tetragonal Cs2NaSiSe (0 0 1) surface (space group No. 111) by HSE06, as a correction to r2SCAN+rVV10 => ionisation energy calculated with HSE06 1.89 eV, E_vac − EC (HSE06) -0.02 eV
YBiO4 (space group Pbcm), (102) surface by HSE06, as a correction to r2SCAN+rVV10 (remark: the crystal distorts in a learned potential) => ionisation energy calculated with HSE06 8.28 eV, E_vac − E_CBM (HSE06, most stable face) 5.67 eV
triclinic PbNd6O4(PO4)4 (-2 1 1) surface (space group No. 2), against: InP by HSE06, as a correction to r2SCAN (remark: 4f levels left out) => ionisation energy calculated with HSE06 7.21 eV
tetragonal GaSbO4 (1 0 0) surface (space group No. 109) by HSE06, as a correction to r2SCAN+rVV10 => ionisation energy calculated with HSE06 9.11 eV, E_vac − E_CBM (HSE06, most stable face) 6.27 eV